compound	symmetry	system	method	remark	result
O vacancy with added 2 H near the interface of SiO2 on Si0.5Ge0.5(001) strained to Si	-	at a depth of 0.3 Å in the Si0.5Ge0.5 from interface 1	HISS	one site in one model; one charge is only metastable; the same calculation in HSE06 missed its lab check	Fermi level position above the Si0.5Ge0.5 VBM where the stable charge state changes between +2 and +1 -0.06 eV; Fermi level position above the Si0.5Ge0.5 VBM where the stable charge state changes between +2 and 0 -1.20 eV; Fermi level position above the Si0.5Ge0.5 VBM where the stable charge state changes between +1 and 0 -2.33 eV
monoclinic O2Zr	P2_1/c	fluorine–carbon defect pair (F_O–C_O), charge 0, spin 1/2, on the O site with 4 Zr at a mean 2.21 Å and the O site with 3 Zr at a mean 2.09 Å, about C1 symmetry, nucleus: Zr with 6 O at 2.07 to 2.33 Å and 1 C at 2.20 Å, 2.2 Å from the atom with the most spin	HSE06	this charge is never the stable one	atomic spin population (Voronoi partitioning) 0.003 electrons; p-projected spin magnetization within the atom's PAW sphere 0.001 electrons; atomic d spin population ρ_d (PAW sphere) -0.002 electrons; atomic f spin population ρ_f (PAW sphere) 0.001 electrons
aqueous SiH(SiH3)F-SiH3 + H2O reaction assisted by NH3 (Si–Si cleavage in a cluster model of silicon)	-	1 M etchant, 3 more waters treated explicitly, associative channel	ωB97M-V/SMD//B3LYP-D4	this method missed its lab check	free energy of the pre-reaction complex with respect to the isolated reactants at 25 °C 20.7 kJ/mol; ΔG‡(TS1) vs. separated reactants (Si–O formation + H transfer, 25 °C) 25.4 kJ/mol; G(adduct intermediate) − G(separated reactants) at 25 °C 17.1 kJ/mol; free energy of the second transition state (Si–Si bond breaking with hydrogen transfer) with respect to the isolated reactants at 25 °C 47.6 kJ/mol; ΔG(separated reactants → product complex) at 25 °C -88.8 kJ/mol
β-N4Si3	P6_3/m	oxygen–hafnium defect pair (O_N–Hf_Si), charge +1, on the N site with 3 Si at 1.73 Å, atom: N with 2 Si at 1.70 to 1.71 Å and 1 Hf at 1.97 Å, 2.0 Å from the defect	PBEsol ΔSCF on r2SCAN geometries	such values missed their lab check	ΔE_B(N 1s) relative to the same site in the perfect lattice -0.19 eV; N 1s core-level binding energy shift relative to the average over N sites in the perfect crystal -0.09 eV
interstitial O in amorphous InGaZnO4 (cooled at 270 K/ps)	-	mean over sites	HISS	a learned potential made the glass; not checked against measurements; it may sooner change its charge at some sites; a lower hop is often missed	lowest single-hop barrier (charge -2, the spare oxide ion moves on) 0.87 eV
SiH2I2* ⟶ SiH2I* + I* on a 17.7 nm⁻² Pt-precovered, Si-terminated PtSi(011) surface (b < a < c)	-	slab area 1.58 × 10⁻¹⁴ cm² per cell	harmonic transition-state theory on optB88-vdW//rev-vdW-DF2	the same calculation in rev-vdW-DF2 missed its lab check on clean surfaces' barriers; the saddle is mainly another motion than the bond's breaking; further bonds break past the saddle	log₁₀ of the surface reaction probability per collision from the gas phase at 300 °C 0.0
4H-CSi	-	carbon–titanium defect pair (C_i–Ti_Si), 4H polytype, charge -1, spin 1/2, on the quasi-cubic site of Si, about Cs symmetry, nucleus: Ti with 5 C at 1.91 to 2.09 Å, part of the defect, 1.91 Å from the atom with the most spin	r2SCAN on HSE06 geometries	not checked against measurements	C_Q(⁴⁷Ti) -46.3 MHz
Ti2AlC	P63/mmc	Cl trapped at a vacancy of Ti, Cl next to 3 Ti, one Al atom moved from its own site to a site of Ti	r2SCAN+rVV10 on rescaled r2SCAN geometries	not checked against measurements; the lone vacancy reconstructs, with one Al atom moved from its own site to a site of Ti	interstitial Cl–vacancy binding energy without zero-point correction (positive = attractive) 3.72 eV; vacancy trap binding energy for the chlorine interstitial (attraction positive, r2SCAN ZPVE included) 3.73 eV
NTa	P-62m	(10-11) face, ε-phase structure, 17.1 Å slab, relaxed in the 1×1 cell, cut between atomic planes 0.53 Å apart, with N outermost on both sides, for the Ta atom 0.88 Å below the outermost atom	r2SCAN	r2SCAN probably overstates the clean faces' magnetism	out-of-plane displacement Δz from the bulk site (positive outward) -0.04 Å; in-plane displacement from the bulk position 0.10 Å; net Bader charge 1.50 e; nearest Ta–N separation 1.989 Å
NV2	P-31m	F_i diffusion	r2SCAN+rVV10 on rescaled r2SCAN geometries	not checked against measurements; reaching this path from the most stable site may cost more	energy barrier to diffusion parallel to the (001) plane uncorrected for zero-point vibrations 0.74 eV; diffusion barrier in the (001) plane with r2SCAN zero-point correction 0.74 eV
Nb	Im-3m	substitutional Ar (Nb site) at the 1/2⟨111⟩ dislocation of screw character, slip vector 1/2⟨111⟩, line sense along ⟨111⟩, one defect per 8.5 Å of dislocation length	PBEsol	-	Ar nearest-neighbour distance in bulk 2.61 Å; net charge on the argon atom from Löwdin population analysis, in the bulk 0.49 e
the aqueous conversion of [Ce(C6H5O7)(OH)(H2O)4]⁻ (distorted dodecahedral, doublet, ligand bound by 1 alcohol OH and 2 carboxyl O, protonated at coordinated alcohol O) to [Ce(C6H5O7)(OH)(H2O)2]⁻ (octahedral, doublet, ligand bound by 1 alcohol OH and 2 carboxyl O, protonated at coordinated alcohol O)	-	balanced by liquid water; ligand, in any protonation state: citrate	PBE0-D3(BJ)/SMD//B3LYP-D4 with no outer waters	not checked against measurements	standard Gibbs energy change at 25 °C -6.6 kJ/mol
bare, unpassivated (110) GaAs	-	C atom (bonded to 3 H and Al; C-Al 1.97 Å) of intact adsorbed AlMe2Cl, coverage 0.74 × 10¹⁴ cm⁻²	r2SCAN ΔSCF on r2SCAN+rVV10 geometries	not checked against measurements	C 1s CLS (reference: C bonded to 3 H and Al in AlMe2Cl gas) -1.74 eV; C 1s initial-state shift with respect to C bound to 3 H and Al in the gas-phase AlMe2Cl molecule 0.26 eV; screening contribution to the C 1s CLS relative to gas-phase DMACl (C bonded to 3 H and Al) -2.00 eV
Cu(acac) adsorbed on Al/Cu-terminated η2-CuAl(001) (axes b < c < a)	-	acac: acetylacetonate	RPBE//rev-vdW-DF2	the same calculation in rev-vdW-DF2 missed its lab check	formation energy w.r.t. Cu(s) + CH4(g) + H2O(g) + H2(g) 5.50 eV
clean (2 × 1) Si(001) surface	-	band of the wag of SiH2 bonded to C and Si (mixed with the umbrella of SiH3 bonded to Si; one mode per cell) at the reacting site after the step Si2H6(g) → Si2H5* + H* (at the two atoms of one dimer (bare Si and bare C)), computational cell 2.4 nm² in area	r2SCAN+rVV10	the product may have lower forms	contribution of the assigned motion to the band 34 %
PdSi	Pnma	free-standing 0.87 nm diameter [010] nanowire, 14 atoms per repeat, as Pd7Si7	PBEsol on rescaled r2SCAN geometries	-	density of states at the Fermi level 0.534 states/(eV atom)